Computed values

Calculations on a substrate-free Hf₀.₅Zr₀.₅O₂ film with a thickness of 3 cation layers, cut parallel to the (001) plane of the polar Pca21 crystal (polar axis c, Hf and Zr in alternate planes, 1×2 cell, with 1 × (O²⁻ added on the positive face and O²⁻ taken off on the negative face) per 53 Å² cell, faces named by its polarization as cut) with r2SCAN on r2SCAN+rVV10 geometries (remark: not checked against measurements; the film left that phase as it relaxed, and what it became depends on the search) yield a surface excess energy per unit area relative to the parent crystal, averaged over both sides of 1.485 J/m2, a relative energy with the bulk monoclinic (P21/c) phase set to zero of 872.6 meV per cation, a surface charge-pair formation energy E_f with respect to the clean film (per pair, negative when favoured) of -5.373 eV and a vacuum level difference between the polar faces (positive minus negative) of 0.44 eV. Calculations on a free-standing (101) film of 8 cation layers cut from polar orthorhombic (Pca21) ZrO2 (polar axis c, with 1 × (O replaced by 2 F) on each face per 37 Å² cell, faces named by its polarization as cut) with one-shot HSE06 on r2SCAN+rVV10 orbitals and geometries (remark: not checked against measurements; the film left that phase as it relaxed, and what it became depends on the search) yield a surface excess energy per unit area, averaged over the top and bottom surfaces and referenced to the crystal and free HF and H₂O at 0 K of 0.238 J/m2, an energy above the monoclinic bulk (space group P21/c), with HF and H₂O referenced to the free molecules at 0 K of 131.1 meV per cation and a reaction energy relative to the bare film per O replaced by 2 F, consuming HF and releasing H₂O (negative if favorable) of -3.570 eV. Calculations on a substrate-free HfO₂ film with a thickness of 8 cation layers, cut parallel to the (011) plane of the polar Pca21 crystal (P ∥ c, 2 H₂O(ads) per face, 37 Å² cell) with one-shot HSE06 on r2SCAN+rVV10 orbitals and geometries (remark: not checked against measurements; includes the effect of the field from its faces' net charge) yield a surface excess energy per unit area relative to the parent crystal and gaseous H₂O at 0 K, averaged over both sides of 0.382 J/m2 and an energy with respect to the bulk monoclinic (P21/c) phase and isolated H₂O at 0 K of 182.5 meV per cation.